Computed values

an O vacancy near the interface of Al2O3 on Ga-terminated GaAs(001), 5.9 Å into the amorphous Al2O3 from interface 2, the lower cation-terminated (001) face of GaAs against Al2O3, at a site bonded to 3 Al by HISS (remark: one site in one model; one charge is only metastable; the glass itself may hold the carrier; includes a wider rearrangement of the stack; a lower structure may be missing; the same calculation in HSE06 missed its lab check) → defect transition level (+2/+1) above E$_{V}$ of GaAs 2.58 eV
interstitial H near the interface of HfO2 on GaAs(110), 6.2 Å into the GaAs from interface 2, the lower (110) face of GaAs against HfO2, bonded to 1 As + 1 Ga at charge +1, bonded to 1 Ga at charge -1 by TASK (remark: one site in one model; its depth differs with its charge; the same calculation in HSE06 missed its lab check) → defect transition level (+1/-1) above E$_{V}$ of GaAs 0.72 eV